First-principles data

crystal & space group & method & Ga₃AlN₄–In₃AlN₄ mixing energy (Pmc21 endmembers as reference) [meV atom⁻¹] \\
\hline
ordered In₀.₆₂₅Ga₀.₁₂₅Al₀.₂₅N & Pm, no. 6 & GFN1-xTB (tight binding) & -23.97 \\